First-principles data

Au2Sn3 (space group R-3c), (10-11) surface, 5.9 Å film | DFT-LDA | electron work function: 4.54 eV
Ti2Rh (space group I4/mmm), Sb substituting for Ti, 25% Sb | PBEsol+SOC | near-Fermi-level density of states (DOS, window half-width ≈ 0.4 eV): 0.801 states/eV per atom
monoclinic GaIn<sub>5</sub>P<sub>4</sub>Sb<sub>2</sub> (space group Pm), Pb on the In site (site 1 of 5), 1 in every 10 substituted | DFT (PBEsol) | substitution energy: 1.23 eV
monoclinic Al<sub>4</sub>Ga<sub>3</sub>BN<sub>8</sub> (space group Cm), neutral Ga-on-Al antisite defect (site 2 of 3), 32-atom host supercell, chemical potentials taken from the elemental phases | HSE06 hybrid DFT | defect formation enthalpy ΔH<sub>f</sub>: 2.01 eV
Zr3TiCo2Ni2Ge4 (space group Pm) | r2SCAN+rVV10 | near-Fermi-level density of states (DOS, window half-width ≈ 0.4 eV): 0.630 states/eV per atom | enthalpy of mixing ΔH<sub>mix</sub> from the Pmc21 end members Zr<sub>2</sub>CoNiGe<sub>2</sub> and Ti<sub>2</sub>CoNiGe<sub>2</sub>: 6.934 meV atom⁻¹
rhombohedral Hg<sub>2</sub>Cd<sub>3</sub>SeTe<sub>4</sub>(11-20) (space group R3m), 6.8 Å thick film | PBEsol+D3(BJ) | CBM depth below vacuum: 3.88 eV
monoclinic Ba<sub>2</sub>SbSnP(010) (space group P2<sub>1</sub>/m), 9.2 Å thick film | MS-PBEl | calculated E<sub>g</sub>: 1.06 eV
rhombohedral RuK<sub>4</sub>N<sub>6</sub>O<sub>12</sub> (space group R-3), neutral N vacancy, 46-atom simulation cell | r2SCAN meta-GGA | total magnetization of the cell: 1 μB | maximum local spin moment: 0.335 μB
orthorhombic WTaSe<sub>4</sub> (space group Pmma), neutral W vacancy, 24-atom simulation cell | optB88-vdW (remark: doubtful: the cells may differ in a second way, such as a distortion that only some of them made, so their differences needn't come from the stated change) | near-Fermi-level density of states (DOS, window half-width ≈ 0.4 eV): 0.413 states/eV per atom
orthorhombic Pt<sub>12</sub>Nb<sub>3</sub>Ta (space group Fmm2) | DFT (PBEsol) | near-Fermi-level density of states (DOS, window half-width ≈ 0.4 eV): 0.581 states/eV per atom | enthalpy of mixing ΔH<sub>mix</sub> from the Pmmn end members TaPt<sub>3</sub> and NbPt<sub>3</sub>: -0.211 meV atom⁻¹
hexagonal SnAg<sub>3</sub>(0001) (space group P6<sub>3</sub>/mmc), 4.7 Å thick film | WC | electron work function: 4.38 eV
tetragonal PdLaGe<sub>2</sub>Si(100) (space group I4mm), 11.1 Å thick film | HSE06 hybrid DFT | near-Fermi-level density of states (DOS, window half-width ≈ 0.2 eV): 0.332 states/eV per atom